Calculated properties

Crystal; Space group; System; Method; Remark; Result; expt.
CoWP; Pnma; (010) surface, 7.5 Å film; DFT (r2SCAN); -; density of states within about 0.2 eV of the Fermi level 0.859 states/eV per atom; -
NbTaC2(11-20) surface; P-6m2; 6.0 Å film; DFT (PBEsol); -; surface energy 2.74 J/m²; -
GaInSe2; -; isolated sheet; hybrid DFT (HSE06); doubtful; electron affinity 4.02 eV; -
AgLiF2; P63/mmc; -; PET-MAD-S 1.6 (machine-learned potential); -; volume 11.0 Å³ per atom; -
Mg3SiGe2N6; P31m; -; HSE06@PBE; -; theoretical band gap 1.86 eV; -
anatase (titanium(IV) oxide); -; (110) slab, 5.3 Å film; PBE+U; -; electron affinity 3.72 eV; TiO2 (anatase, I41/amd): electron affinity = 4.1 eV (conduction band minimum relative to vacuum)
Al3In3SbP2As3(10-10) surface; P31m; 12.4 Å film; DFT (PBEsol); -; surface energy 0.59 J/m²; -
Al3In2Sb5(11-20) surface; R3m; 9.0 Å film; DFT (PBE); -; ionization energy 4.76 eV; -
Ga2NAs; P3m1; O substituting for N (site 2 of 2), 1 in 8; DFT (PBEsol); -; "lattice constant a 3.646 Å; lattice constant c 11.77 Å; mean distance from the doped site to its 4 nearest neighbours 2.254 Å; change in volume per atom 2.675 %"; -
LiGe; I41/a; -; DFT (PBEsol); -; density of states within about 0.4 eV of the Fermi level 0.170 states/eV per atom; -
Al2GaInO6; R3; Ga_In× defect, 40-atom cell, from the pure elements; DFT (PBE); -; formation energy -0.76 eV; -
Ga2InScO6; P-3m1; -; SevenNet-l3i5 (machine-learned potential); -; volume 11.6 Å³ per atom; -
FeLiP(100) surface; P4/nmm; 3.6 Å film; DFT (PBE); doubtful; surface energy 1.60 J/m²; -
CsLaNF; R3m; (11-20) surface, 5.8 Å film; PBE0@PBE; -; theoretical smallest direct gap 2.095 eV; -
TiHf2Pb3O9; P3m1; -; DFT (PBEsol); doubtful; electron effective mass 0.37 electron masses; -
CoRu3Mo3; R3m; -; DFT (PBEsol); -; "lattice constant a 2.699 Å; lattice constant c 46.02 Å; density 11.15 g/cm³; mean distance to the nearest neighbour 2.667 Å; shortest distance between two atoms 2.625 Å"; -